| crystal | space group | case | theory | remark | result |
|---|---|---|---|---|---|
| TiAl7 | Fm-3m | neutral O in an interstitial position (O(i)), Al-rich case, periodic cell with 32 atoms | hybrid DFT (HSE06) | doubtful: it includes the strain energy of another functional's geometry | ΔEf -3.50 eV |
| ordered CdSe0.5Te0.5 | Pmn2_1 | - | DFT (r2SCAN) | - | unit-cell parameter a 4.497 angstrom; b lattice parameter 8.994 angstrom; unit-cell parameter c 6.316 angstrom |
| Mg2YIn3 | C2/m | Sn substituting for In (next to 4 In, 4 Mg and 4 Y), 1 in 18 | DFT (PBEsol) | - | electronic DOS in a window of about ±0.4 eV centered on the Fermi energy 0.399 states/eV per atom |
| ordered SnS0.5Se0.5Te | C2/m | neutral S antisite on the Sn site (S(Sn)) (next to 2 Se and 4 Te), 36-atom supercell | hybrid DFT (HSE06) | - | electronic DOS in a window of about ±0.4 eV centered on the Fermi energy 0.137 states/eV per atom |
| Ti2RuNiGe2 | Pmn21 | (110) surface, 9.7 Å film | optPBE-vdW | - | workfunction 4.38 eV |
| H3OBr | R3m | isolated sheet, 3-layer-thick film | HSEsol | - | theoretical smallest direct gap 5.285 eV |
| La4CoBi2 | I4/mmm | (100) face, 9.9 Å thick film | DFT (PBEsol) | - | workfunction 2.92 eV |
| stannite Cu2CdGeTe4 | - | Hg at the Cu position (Hg(Cu)), 1/8 substitution | DFT (PBEsol) | - | substitutional energy 0.33 eV |
| BaFeTeO6 | P312 | (11-20) face, 10.2 Å thick film | DFT (r2SCAN) | - | mean nearest-neighbour distance 1.930 angstrom; geometric slab thickness excluding atomic radii 10.16 angstrom; shortest nearest-neighbor distance 1.658 angstrom |
| InAu2Sb | Pmmn | (100) face, 4.4 Å thick film | DFT (PBEsol) | - | electronic DOS in a window of about ±0.2 eV centered on the Fermi energy 0.759 states/eV per atom |
| Ca5S4Se | C2/m | (110) surface, 7.6 Å film | MS1 | - | E_vac − E_VBM 4.66 eV |
| Mg2Pd3Sn2 | R3m | neutral Mg antisite on the Pd site (Mg(Pd)) (site 1 of 3), 28-atom supercell | LAK | - | electronic DOS in a window of about ±0.4 eV centered on the Fermi energy 0.364 states/eV per atom |
| NpP | Pm-3m | - | DFT (r2SCAN) | - | net magnetization 1.97 μB per atom |
| MoMnAs | - | (110)-oriented film, thickness: approx. 8 Å, indexing: ordered cell, substitution: Cr for outermost Mn | PBEsol+DMFT | - | long-time d-shell moment in the paramagnet (maximum over sites) 1.620 μ_B; maximum short-time (τ = 0) d-shell moment 2.507 μ_B |
| LaFe2Si | R3m | (11-20) face, 3.9 Å thick film | DFT (PBEsol) | - | mean nearest-neighbour distance 2.422 angstrom; geometric slab thickness excluding atomic radii 2.298 angstrom; shortest nearest-neighbor distance 2.200 angstrom |
| RhCo | I4_1/amd | (100) face, 5.4 Å thick film | DFT-LDA | - | net magnetization 1.08 μB per atom |
| MgCd6HgTe8 | Pm | Bi substituting for Te (site 7 of 8), 1 in 16 | DFT (r2SCAN) | doubtful: the moment doesn't fit the electron count, so bands are partly filled on this k-mesh | M_tot per cell 0.778 μ_B; largest local magnetic moment (spin contribution) 0.231 μ_B |
| ordered PbSe0.125S0.125Te0.75 | P-1 | - | rVV10 | doubtful: it includes the strain energy of another functional's geometry | ΔEf -0.44 eV atom⁻¹ |
| Bi2Se3 | P2_1/m | (100) face, 21.7 Å thick film | DFT (r2SCAN) | - | E_vac − E_VBM 5.76 eV |
| In2TeMoO8 | Cmmm | (010) face, 10.4 Å thick film | DFT (r2SCAN) | doubtful: the cell's symmetry or starting geometry may have kept it from a lower structure | shortest nearest-neighbor distance 1.859 angstrom |
| Zr3Sn | Pm-3m | (111) surface, 10.2 Å film | r2SCAN+SOC | doubtful: it includes the strain energy of another functional's geometry | surface energy γ 1.44 J m⁻² |
| Zr4AlC2Sb | P-6m2 | - | hybrid DFT (HSE06) | - | theoretical energy band gap 0.00 eV |
| Rb2VF2Cl4 | C2/m | O at the Cl position (O(Cl)) (site 1 of 2), 1/16 substitution | HSEsol | - | theoretical largest gap near EF 2.726 eV; theoretical energy separation between the highest filled and lowest empty states 2.726 eV; M_tot per cell 3 μ_B; largest local magnetic moment (spin contribution) 0.817 μ_B |
| Ba2CoGe2O7 | P-42_1m | neutral H in an interstitial position (H(i)), 24-atom cell, μi = μi(pure element) | hybrid DFT (HSE06) | doubtful: it includes the strain energy of another functional's geometry | ΔEf 2.02 eV |
| NbW2Mo | Immm | (010) face, 6.7 Å thick film | DFT (PBEsol) | - | workfunction 4.79 eV |
| rock salt SnSe | Fm-3m | I at the Se position (I(Se)), 1/16 substitution | DFT (r2SCAN) | doubtful: the cells may differ in a second way, such as a distortion that only some of them made, so their differences needn't come from the stated change | substitutional energy 0.67 eV |
| Nb2Mn3Ge | R-3m | neutral Mn vacancy (V(Mn)), 24-atom supercell | DFT (PBEsol) | doubtful | M_tot per cell 8.642 μ_B |
| CaCr2B6 | Immm | - | r2SCAN+rVV10 | - | ΔEf -0.44 eV atom⁻¹ |
| ordered GaP0.625Sb0.375 | R3 | neutral P vacancy (V(P)) (site 2 of 3), 32-atom supercell | DFT (r2SCAN) | - | average outward breathing displacement of the defect's nearest neighbours -0.254 angstrom; largest displacement of a host atom 1.231 angstrom |
| RuRhPtAl3 | Amm2 | neutral Al vacancy (V(Al)) (next to 6 Al, 2 Pt, 4 Rh and 2 Ru), 24-atom supercell | DFT (r2SCAN) | - | average outward breathing displacement of the defect's nearest neighbours -0.009 angstrom; largest displacement of a host atom 0.054 angstrom |
| Rb2CaBr4 | C2/m | (110) face, 8.2 Å thick film | DFT (r2SCAN) | - | electron affinity 1.70 eV |
| Sr2Ni6Sn | C2/m | - | BLYP | - | electronic DOS in a window of about ±0.4 eV centered on the Fermi energy 1.306 states/eV per atom |